Simulation summary

When ordered Ta$_{2.5}$Nb$_{2.5}$Mn (Pmm2) (Pmm2 atomic arrangement with 41% mixed pairs) is calculated with OFR2 (remark: doubtful: it includes the strain energy of another functional's geometry), the energy relative to the ordered Pmmm structure is -2.654 meV per atom.
When Ti$_{3}$TaMn$_{4}$ (C2/m) is calculated with vdW-DF3-opt1 (remark: doubtful: it includes the strain energy of another functional's geometry), the energy relative to the ordered Pmmm structure is -2.707 meV per atom.